At the HSE06+D3 level, B32PN31 (Imm2, No. 44) shows a calculated VBM–CBM gap of 4.34 eV.

At the DFT-r2SCAN level, Mo4Ta5 (I4/mmm, No. 139) shows a bulk modulus B_0 of 233 GPa.

According to DFT-r2SCAN, an AlTcZr2(110) slab (Fm-3m, No. 225) (slab: large) has a H adsorption energy (r2SCAN) of -1.241 eV.

At the r²SCAN+rVV10 level, LaTe3 (Cmcm, No. 63) shows a mean surface energy of the equilibrium morphology of 0.35 J m⁻², a Wulff area ratio A_{hkl}/A_total for the dominant form of 58 %, an equilibrium morphology flatness of 3.14, an elongation of the Wulff shape of 1, a Wulff shape sphericity Ψ of 0.74 and a formation energy ΔE_f for a 5 nm crystallite of -1.140 eV atom⁻¹.

According to HSE06 with spin-orbit coupling where it matters, averaged at 300 K, over all directions, defect chalcopyrite In2CdSe4 has an average hole effective mass (HSE06) of 0.72 m_e.

At the r²SCAN+rVV10 level, BiZr2O2 (I4/mmm) shows a density ρ of 8.72 g/cm^3, a decomposition energy (negative if stable) of 56 meV per atom, a crystal binding energy relative to isolated atoms of 6.47 eV atom⁻¹ and a DOS at the Fermi level of 0.30 per eV per atom.

At the DFT-r2SCAN level, Er3Mg4 (I4/mmm) shows a density ρ of 5.46 g/cm^3, a decomposition energy (negative if stable) of 17 meV per atom and a DOS at the Fermi level of 0.80 per eV per atom.

At the r²SCAN, against HSE06's band edges level, the K(Ra) defect in Ra3Te2O9 (P63/mmc, No. 194) shows a deepest defect energy level (above the VBM or below the CBM, whichever is closer) of 0.93 eV and an E_A − E_V of the dopant of 0.93 eV.